DFT results

Task: estimate the r2SCAN+rVV10 with HSE06 band edges result for an arsenic interstitial in monoclinic BiSbTe$_3$ (space group P2/m) (atomically ordered alloy) (remark: a lower state may be missing; a further charge may be stable; this method missed its lab check).
Answer: highest stable defect charge state 3 e and lowest stable charge state -1 e

Task: estimate the DD-RSH-CAM result for hafnium substituting for aluminum in cubic ordered AlSb$_{0.125}$As$_{0.875}$ (space group F-43m) (ordered alloy, 16e site, 4 As neighbours at a mean 2.48 Å) (remark: a further charge may be stable; this method missed its lab check).
Answer: highest stable defect charge state 1 e and lowest stable charge state 0.00 e